Computed values

optB88-vdW//rev-vdW-DF2 gives the reaction WOBr* → WO* + Br* on W(110) (remark: the same calculation in rev-vdW-DF2 missed its lab check) an activation barrier from the adsorbed reactant of 0.56 eV. LAK on r²SCAN geometries predicts that a Zn atom (neighbours O at 1.89, 1.97 and 2.01 Å; nearest metal Zn at 2.58 Å; 2.1 Å from the defect) at an O vacancy (charge +1; the missing O was bonded to 4 Zn; nearest metals Zn at 1.6 Å, Zn at 2.1 Å, Zn at 2.7 Å, Zn at 2.7 Å and Ga at 3.2 Å) in amorphous Ga-Zn oxide (Ga:Zn = 1:5) (remark: a learned potential made the glass; this form is never the stable one in HSE06) has a net s spin on the atom (in its PAW sphere) of 0.059 electrons, a net p spin on the atom (in its PAW sphere) of 0.066 electrons and a net d spin on the atom (in its PAW sphere) of 0.002 electrons. r²SCAN ΔSCF on r²SCAN+rVV10 geometries predicts that a C atom (in a molecule with no bond to the surface; bonded to 2 H, N and C) of intact adsorbed (3-aminopropyl)triethoxysilane on amorphous SiO2 with 4.1 Si-CH3 per nm² (coverage 0.69 per nm²) (remark: its lab check passed, but had no case like this; one small patch, and a learned potential made the glass) has a core-level C 1s binding energy (from the vacuum level of the adsorbate-free surface, calibrated to one measured line) of 289.95 eV. rev-vdW-DF2 predicts that the reaction cyclo[CCHCHCHCH]* → cyclo[CCCHCHCH]* + H* on Mo(110) (remark: this method missed its lab check) has an activation barrier from the adsorbed reactant of 0.57 eV.